Simulation summary

reaction Ru(cymene)(tmm)(g) + 9 H2(g) + 3 NH3(g) → Ru(s) + 3 HCN(g) + 11 CH4(g), cymene: p-cymene, tmm: trimethylenemethane by RPBE//rev-vdW-DF2 (remark: this method missed its lab check, putting depositions too far uphill) => electronic reaction energy -6.79 eV, reaction free energy with each gas at 1 bar (200 °C) -7.55 eV, reaction free energy with each gas at 1 bar (300 °C) -7.88 eV, reaction free energy with each gas at 1 bar (400 °C) -8.18 eV
reaction Rh(acac)(CO)2(g) + 5 O2(g) → Rh(s) + 7 CO2(g) + 7/2 H2(g), acac: acetylacetonate by rev-vdW-DF2 (remark: this method missed its lab check, putting depositions too far uphill) => electronic reaction energy -20.10 eV, reaction free energy with each gas at 1 bar (200 °C) -22.98 eV, reaction free energy with each gas at 1 bar (300 °C) -23.47 eV, reaction free energy with each gas at 1 bar (400 °C) -23.97 eV